{"formula": "SiCl2F2 adsorbed on Ni/Si-terminated NiSi(010) (axes b < a < c)", "xc": "rev-vdW-DF2", "remark": "this method missed its lab check", "adsorption energy E_ads (negative = bound) [eV]": -0.32, "formation energy relative to HF(g), SiH4(g), HCl(g) and H2(g) [eV]": -4.45}
{"formula": "NH3(ads) on F-precovered Ir(211) with an F areal density of 12.8 × 10^14 cm⁻²", "case": "1.09 nm² cell", "xc": "r²SCAN+rVV10//rev-vdW-DF2", "remark": "the same calculation in rev-vdW-DF2 missed its lab check on clean surfaces; the layer rearranges into a higher form than its reference, and a lower one may exist", "adsorption energy E_ads (negative = bound) [eV]": -2.21, "ΔΔE_ads vs. clean surface (positive = weaker binding) [eV]": -0.58}
{"formula": "Zn(C2H5)2(ads) on Br-precovered Mo(110) with an Br areal density of 5.3 × 10^14 cm⁻²", "case": "1.12 nm² cell", "xc": "optB88-vdW//rev-vdW-DF2", "remark": "the same calculation in rev-vdW-DF2 missed its lab check on clean surfaces; the layer rearranges into a higher form than its reference, and a lower one may exist", "adsorption energy E_ads (negative = bound) [eV]": -1.20}
{"formula": "BF3(ads) on clean Pd(111)", "case": "coverage 0.95 per nm², intact", "xc": "r²SCAN+rVV10", "remark": "this method missed its lab check", "adsorption energy (negative if bound) [eV]": -0.37}
{"formula": "SiH4 adsorbed on Rh(111) precovered with 11.9 F per nm²", "case": "1.01 nm² cell", "xc": "r²SCAN+rVV10//rev-vdW-DF2", "remark": "the same calculation in rev-vdW-DF2 missed its lab check on clean surfaces; it may split as it lands; the slab's lower magnetic state isn't used", "adsorption energy E_ads (negative = bound) [eV]": -0.94}
{"formula": "SiH2Cl2 adsorbed on Si-terminated PtSi(011) (axes b < a < c) with 5.1 F per nm² adsorbed beforehand", "case": "1.58 nm² cell", "xc": "rev-vdW-DF2", "remark": "this method missed its lab check on clean surfaces", "adsorption energy E_ads (negative = bound) [eV]": -0.34, "ΔΔE_ads vs. clean surface (positive = weaker binding) [eV]": 0.01}
{"formula": "CF2 on hydroxyl-covered α-Al2O3 (1-102) with μ1-OH and bridging OH densities of 4.1 and 4.1 nm⁻², respectively", "case": "coverage 0.82 per nm², intact", "xc": "ωB97M-V//r²SCAN+rVV10", "remark": "not checked against measurements; at best metastable, as a reacted form is lower in r2SCAN+rVV10", "adsorption energy (negative if bound) [eV]": -1.60}
{"formula": "Mo(CO)6 adsorbed on bare AlN(10-10)", "case": "coverage 1.08 per nm², intact", "xc": "rev-vdW-DF2//r²SCAN+rVV10", "remark": "not checked against measurements; a bond of the surface opens", "adsorption energy (negative if bound) [eV]": -3.44}
{"formula": "SiMe3Cl adsorbed on fluorinated MgO(111), with 13.1 bridging F per nm²", "case": "coverage 1.09 per nm², intact", "xc": "HSE06-D3//r²SCAN+rVV10", "remark": "not checked against measurements", "adsorption energy (negative if bound) [eV]": -0.48}
{"formula": "OH adsorbed on bare rutile GeO2(110)", "case": "coverage 0.93 per nm², intact", "xc": "rev-vdW-DF2//r²SCAN+rVV10", "remark": "not checked against measurements; a self-trapped state could be lower; the gap nearly closes, so it's sensitive to the cell and method; depends on the slab's thickness", "adsorption energy (negative if bound) [eV]": -1.65}
{"formula": "Ru(acac)3 adsorbed on Al-terminated RuAl(100) precovered with 4.3 C2H5 per nm²", "case": "1.61 nm² cell, acac: acetylacetonate", "xc": "optB88-vdW//rev-vdW-DF2", "remark": "the same calculation in rev-vdW-DF2 missed its lab check on clean surfaces", "adsorption energy E_ads (negative = bound) [eV]": -1.30, "ΔΔE_ads vs. clean surface (positive = weaker binding) [eV]": 2.56}
{"formula": "CF on OH/H-terminated Si(100)-(2×1), one of each per dimer, with the OH groups all on one side of the dimer row", "case": "coverage 0.85 per nm², intact", "xc": "RPBE-D3//r²SCAN+rVV10", "remark": "not checked against measurements; the surface is metastable, as it has a lower form; at best metastable, as a reacted form is lower in r2SCAN+rVV10", "adsorption energy (negative if bound) [eV]": -1.01}
{"formula": "Sn(NMe2)4 adsorbed on bare β-Si3N4(0001)", "case": "coverage 0.67 per nm², intact", "xc": "HSE06-D3//r²SCAN+rVV10", "remark": "not checked against measurements; the surface is metastable, as it has a lower form", "adsorption energy (negative if bound) [eV]": -6.05}
{"formula": "WOF adsorbed on Si-terminated tetragonal WSi2(112) precovered with 9.6 O per nm²", "case": "1.24 nm² cell", "xc": "RPBE//rev-vdW-DF2", "remark": "the same calculation in rev-vdW-DF2 missed its lab check on clean surfaces; the surface itself rearranges; the layer rearranges into a higher form than its reference, and a lower one may exist; the layer has a lower arrangement that the search missed; the search may have missed a lower arrangement of the layer; may include a further rebuilding of the surface", "adsorption energy E_ads (negative = bound) [eV]": -4.62}
{"formula": "W(CO)6 on fluorinated rutile SnO2(110) (4.7 terminal F and 4.7 bridging F per nm²)", "case": "coverage 0.78 per nm², intact", "xc": "rev-vdW-DF2//r²SCAN+rVV10", "remark": "not checked against measurements; the gap nearly closes, so it's sensitive to the cell and method; depends on the slab's thickness", "adsorption energy (negative if bound) [eV]": -0.69}
{"formula": "RuOF4 adsorbed on Ru(0001) precovered with 13.8 Al per nm²", "case": "1.02 nm² cell", "xc": "rev-vdW-DF2", "remark": "this method missed its lab check on clean surfaces; an adsorbed state may be short-lived; it may split as it lands", "adsorption energy E_ads (negative = bound) [eV]": -7.81, "ΔΔE_ads vs. clean surface (positive = weaker binding) [eV]": -3.20}
{"formula": "Cr(CO)6 on clean monoclinic HfO2(-111)", "case": "coverage 0.76 per nm², intact", "xc": "rev-vdW-DF2//r²SCAN+rVV10", "remark": "not checked against measurements", "adsorption energy (negative if bound) [eV]": -1.08}
{"formula": "α-cristobalite SiO2(101) with 4.9 Si-H per nm² and adsorbed WF6", "case": "coverage 0.61 per nm², intact", "xc": "rev-vdW-DF2//r²SCAN+rVV10", "remark": "not checked against measurements", "adsorption energy (negative if bound) [eV]": -0.20}
{"formula": "Co(iPr-dad)2 adsorbed on Co/Si-terminated CoSi(100) precovered with 10.2 H per nm²", "case": "1.56 nm² cell, iPr-dad: 1,4-diisopropyl-1,4-diazabutadiene", "xc": "r²SCAN+rVV10//rev-vdW-DF2", "remark": "the same calculation in rev-vdW-DF2 missed its lab check on clean surfaces; the energy of spin polarization is rev-vdW-DF2's; the slab's lower magnetic state isn't used", "adsorption energy E_ads (negative = bound) [eV]": -0.94}
{"formula": "CH3Br adsorbed on Mo/Si-terminated tetragonal MoSi2(110)", "xc": "optB88-vdW//rev-vdW-DF2", "remark": "the same calculation in rev-vdW-DF2 missed its lab check", "adsorption energy E_ads (negative = bound) [eV]": -0.86, "energy of formation from CH4(g), HBr(g) and H2(g) [eV]": -0.13}
{"formula": "SiH2(NHtBu)2 adsorbed on bare wurtzite ZnO(10-10)", "case": "coverage 0.54 per nm², intact", "xc": "HSE06-D3//r²SCAN+rVV10", "remark": "not checked against measurements; at best metastable, as a reacted form is lower in r2SCAN+rVV10", "adsorption energy (negative if bound) [eV]": -3.12}
{"formula": "adsorbed TaCl4 on Al-terminated Al3Ta(110) carrying 4.3 pre-adsorbed I per nm²", "case": "1.4 nm² cell", "xc": "rev-vdW-DF2", "remark": "this method missed its lab check on clean surfaces; the layer rearranges into a higher form than its reference, and a lower one may exist; an adsorbed state may be short-lived", "adsorption energy E_ads (negative = bound) [eV]": -1.59}
{"formula": "CH3NCH2 adsorbed on Si-terminated Mo3Si(110) precovered with 8.9 C per nm²", "case": "1.35 nm² cell", "xc": "r²SCAN+rVV10//rev-vdW-DF2", "remark": "the same calculation in rev-vdW-DF2 missed its lab check on clean surfaces; the surface itself rearranges; may include a further rebuilding of the surface", "adsorption energy E_ads (negative = bound) [eV]": -1.61, "ΔΔE_ads vs. clean surface (positive = weaker binding) [eV]": 0.13}
{"formula": "ring fragment cyclo[C(CH2)CHCHCHCH] on Si-terminated ZrSi2(021), axes c < a < b", "xc": "optB88-vdW//rev-vdW-DF2", "remark": "the same calculation in rev-vdW-DF2 missed its lab check", "adsorption energy E_ads (negative = bound) [eV]": -2.25, "formation energy relative to CH4(g) and H2(g) [eV]": 5.52}
{"formula": "atomic F adsorbed on Al/Rh-terminated RhAl(110) precovered with 6.9 Al(CH3) per nm²", "case": "1.01 nm² cell", "xc": "r²SCAN+rVV10//rev-vdW-DF2", "remark": "the same calculation in rev-vdW-DF2 missed its lab check on clean surfaces; the surface itself rearranges; the layer rearranges into a higher form than its reference, and a lower one may exist", "adsorption energy E_ads (negative = bound) [eV]": -4.27, "ΔΔE_ads vs. clean surface (positive = weaker binding) [eV]": 0.29}
{"formula": "acetic acid adsorbed on InP(100)-(2×2), ending in P dimers with one H each", "case": "coverage 0.72 per nm², intact", "xc": "HSE06-D3//r²SCAN+rVV10", "remark": "not checked against measurements", "adsorption energy (negative if bound) [eV]": -0.78}
{"formula": "iPrOH adsorbed on fluorinated anatase TiO2(101), with 5.2 terminal F and 5.2 bridging F per nm²", "case": "coverage 0.86 per nm², intact", "xc": "RPBE-D3//r²SCAN+rVV10", "remark": "not checked against measurements", "adsorption energy (negative if bound) [eV]": -0.45}
{"formula": "atomic N adsorbed on amorphous Si2N2O with 1.7 NH2, 3.4 OH and 3.4 NH per nm²", "case": "coverage 0.85 per nm²", "xc": "RPBE-D3//r²SCAN+rVV10", "remark": "not checked against measurements; one small patch, and a learned potential made the glass; the surface is metastable, as it has a lower form; a bond of the surface opens", "adsorption energy (negative if bound) [eV]": -2.72, "ΔE_ads relative to ½ N2(g) [eV]": 2.33}
{"formula": "AlH(CH3)2 adsorbed on Al-terminated θ-CuAl2(001) precovered with 2.2 Me-amd per nm²", "case": "1.83 nm² cell, Me-amd: N,N'-dimethylacetamidinate", "xc": "rev-vdW-DF2", "remark": "this method missed its lab check on clean surfaces; the layer has a lower arrangement that the search missed", "adsorption energy E_ads (negative = bound) [eV]": -2.01}
{"formula": "NH2 adsorbed on bare monoclinic WO3(001)", "case": "coverage 0.92 per nm², intact", "xc": "r²SCAN+rVV10", "remark": "not checked against measurements", "adsorption energy (negative if bound) [eV]": -1.34}
{"formula": "RuCp2 adsorbed on GaN(10-10), with one F on each top Ga and one H on each top N", "case": "coverage 1.01 per nm², intact", "xc": "HSE06-D3//r²SCAN+rVV10", "remark": "not checked against measurements; the gap nearly closes, so it's sensitive to the cell and method", "adsorption energy (negative if bound) [eV]": -0.64}
{"formula": "SiCl4 adsorbed on Si-terminated IrSi(011) (axes b < a < c) with 10.2 P per nm² adsorbed beforehand", "case": "1.57 nm² cell", "xc": "rev-vdW-DF2", "remark": "this method missed its lab check on clean surfaces", "adsorption energy E_ads (negative = bound) [eV]": -0.35, "ΔΔE_ads vs. clean surface (positive = weaker binding) [eV]": 0.09}